orthorhombic ErFeIr in Imma, (110) face; r2SCAN; E_vac − EF 3.6 eV
rhombohedral ErTaC2 in R-3m, (10-14) face; r2SCAN; E_vac − EF 3.8 eV
Mo3Zn2N in P4132, (110) surface; r2SCAN+rVV10; E_vac − EF 4.5 eV
Zr2TaSi2 in P4/mbm, (201) surface; r2SCAN; E_vac − EF 4.2 eV
monoclinic Bi5Ga2O12 in C2/m, (11-1) face; r2SCAN+rVV10; E_vac − EF 5.5 eV
Zr2Si in I4/mcm, (103) surface; PBEsol; E_vac − EF 3.7 eV
orthorhombic CaYCu in Cmcm, (010) face; r2SCAN+rVV10; E_vac − EF 2.7 eV
orthorhombic Rh6CuGa5 in Cmmm, (110) face; r2SCAN; E_vac − EF 4.4 eV
cubic ordered Hf0.5Zr0.5Ru in Fm-3m, (110) face; r2SCAN; E_vac − EF 4.3 eV
rhombohedral Ca2Al3Sn in R-3m, (01-15) face; r2SCAN; E_vac − EF 3.5 eV
Mg5Ag3 in I4/mcm, (101) surface; r2SCAN; E_vac − EF 3.9 eV
monoclinic CoTi4S8 in C2/m, (11-1) face; r2SCAN; E_vac − EF 5.2 eV
Ni7PtSi8 in P-1, (20-1) surface, no spin; r2SCAN+rVV10; E_vac − EF 5.0 eV
tetragonal Nb3Ge2 in P4/mbm, (201) face; PBEsol; E_vac − EF 4.5 eV
orthorhombic Y3TaN4 in Cmmm, (201) face; PBEsol; E_vac − EF 1.9 eV
ErPt5 in P6/mmm, (21-30) surface; r2SCAN; E_vac − EF 4.5 eV
rhombohedral CrTiN2 in R-3m, (10-14) face; r2SCAN+rVV10; E_vac − EF 3.3 eV
Ta8Rh in R-3, (01-12) surface; r2SCAN; E_vac − EF 4.0 eV
Y4MgPd in F-43m, (110) surface; r2SCAN; E_vac − EF 3.3 eV
PrZnAl in C2/m, (31-2) surface; r2SCAN; E_vac − EF 3.5 eV
tetragonal YFe2Si2 in I4/mmm, (116) face; r2SCAN; E_vac − EF 4.0 eV
hexagonal Nb3AsTe3 in P63/m, (10-10) face; PBEsol; E_vac − EF 4.7 eV
orthorhombic ZrSn2 in Fddd, (101) face; r2SCAN; E_vac − EF 4.1 eV
Y2Rh3Al in R-3m, (20-25) surface; r2SCAN+rVV10; E_vac − EF 3.6 eV
orthorhombic La3Si2O in Cmmm, (010) face; r2SCAN+rVV10; E_vac − EF 2.5 eV
orthorhombic YMnIr in Imma, (211) face; r2SCAN; E_vac − EF 3.6 eV
Y4Se7 in P-4b2, (221) surface; r2SCAN+rVV10; E_vac − EF 3.6 eV
cubic Ni5S8 in F-43m, (100) face, without spin polarization; PBEsol; E_vac − EF 5.4 eV
monoclinic Ba3Zn2Ga in C2/c, (131) face; r2SCAN; E_vac − EF 2.7 eV
rhombohedral V3Ru4Si in R-3m, (10-10) face; r2SCAN; E_vac − EF 4.2 eV
orthorhombic ThFe2SiC in Cmcm, (132) face; r2SCAN; E_vac − EF 3.4 eV
tetragonal Li4CuAgGe2 in I-42d, (101) face; r2SCAN+rVV10; E_vac − EF 3.6 eV